Computed values

| crystal | functional | remark | E_ads at the step foot (vs. free atom, negative = bound) [eV] |
|---|---|---|---|
| lone Ag adatom on stepped Re(0001) at the B step (triangular microfacet) | DFT (PBEsol) | the same calculation in r2SCAN+rVV10 missed its lab check on metal adatoms | -3.347 |
| lone Zr adatom on stepped Pt(111) at the B step (triangular microfacet) | r2SCAN+rVV10 | this method missed its lab check on metal adatoms; the adatom is metastable, as it's lower once it enters or rearranges the surface; the slab's magnetism may be an artefact | -9.096 |
| lone Ta adatom on stepped Al(111) at the B step (triangular microfacet) | RPBE | the same calculation in r2SCAN+rVV10 missed its lab check on metal adatoms; the adatom is metastable, as it's lower once it enters or rearranges the surface; the adatom is partly embedded, or the surface buckles under it | -5.554 |
| a single Au adatom at a B step (with a triangular microfacet) of Ir(111) | DFT (PBEsol) | the same calculation in r2SCAN+rVV10 missed its lab check on metal adatoms | -4.067 |
| a single Zn adatom at a B step (with a triangular microfacet) of Ti(0001) | RPBE | the same calculation in r2SCAN+rVV10 missed its lab check on metal adatoms | -1.455 |
| a single Ti adatom at a close-packed step of Ta(110) | DFT (PBEsol) | the same calculation in r2SCAN+rVV10 missed its lab check on metal adatoms; functionals disagree on its spin | -6.175 |
| stepped W(110) surface with a single Zn adatom at a close-packed step | r2SCAN+rVV10 | this method missed its lab check on metal adatoms; the slab's magnetism may be an artefact | -2.531 |
| one Al adatom at the A step of Ag(111), the step with a square microfacet | RPBE | the same calculation in r2SCAN+rVV10 missed its lab check on metal adatoms; the adatom is metastable, as it's lower once it enters or rearranges the surface | -2.893 |
| one In adatom at the A step of Pd(111), the step with a square microfacet | RPBE | the same calculation in r2SCAN+rVV10 missed its lab check on metal adatoms; the slab's magnetism may be an artefact | -3.693 |
| a single Zn adatom at a close-packed step of Rh(100) | DFT (PBEsol) | the same calculation in r2SCAN+rVV10 missed its lab check on metal adatoms | -2.924 |